Calculated properties

formula	space group	system	functional	remark	result
2H-ZnSe	-	-	PBEsol	-	lowest zone-center optical phonon frequency (negative if imaginary) 53.35 1/cm
BaSrRu₂O₆ (barium strontium ruthenium oxide)	Amm2, No. 38	-1.5% biaxial strain in the (100) plane	PBE	-	first-shell O bond distance (max.) 2.055 Å; strain along the (100) plane normal 0.919 %
TiNbAl6	C2/m	-	PET-OMat-S (machine-learned potential)	-	V/N 15.9 Å³/atom
GeSiCSn	Pmn2₁, No. 31	-3% uniaxial strain along [100]	LDA	-	computed band gap 0.00 eV
TiSi3C4	P3m1	-	GFN1-xTB (tight binding)	-	computed band gap 0.52 eV
CaAl₂Si₂ (calcium aluminum silicide)	P3̄m1, No. 164	-	PBEsol	without LO-TO splitting	top zone-centre optical mode 389 1/cm
Fe-Pt-Ni compound Fe₂PtNi₅	Pmm2, No. 25	+3% uniaxial strain along [001]	vdW-DF-C09	-	density of states within about 0.4 eV of the Fermi energy 0.900 states/eV per atom; electron spin polarization in an energy window around E_F -54.33 %; largest local spin magnetic moment μ_spin 2.863 Bohr magnetons
ScTlSe₂ (scandium thallium selenide)	R3̄m, No. 166	-3.6% uniaxial strain along [0001]	PET-OMat-S (machine-learned potential)	-	V/N 26.2 Å³/atom